[r²SCAN+rVV10] amorphous HfO2 with 6.7 OH per nm², (cyclopentadienyl)tris(dimethylamido)zirconium adsorbed on a full inhibitor layer of aniline (bound by aniline + OH* → C6H6N* + H2O; 4.2 per nm²), less one molecule per cell,, 1.19 nm² cell (remark: not checked against measurements; one patch of a glass that a learned potential made): molecular adsorption energy (negative if bound) = -0.82 eV
[transition-state theory on optB88-vdW//r²SCAN+rVV10] clean Ru(10-10), MoCl5 adsorbed, cell footprint 0.92 nm², gas pressure set to 10 Pa (remark: not checked against measurements; its electronic state is in doubt; r2SCAN+rVV10's magnetism here may be an artefact): log10 of the equilibrium fractional coverage by the intact molecule, ignoring reactions (250 °C) = 0.0